DFT results

[PET-MAD-S 1.6 (machine-learned potential)] ordered GeTe0.5Se0.5, two-dimensional crystal (remark: doubtful: it relaxed to a cell whose proportions differ from the given one's by over 8%): enthalpy of mixing from the two-dimensional end members GeSe and GeTe of the same structure type = 10.36 meV atom⁻¹